Calculated properties

SnGeTe$_{2}$ in Pmc2$_{1}$, no. 26 by strained cells' stresses (r²SCAN) => longitudinal modulus, as AMSET was given it 36 GPa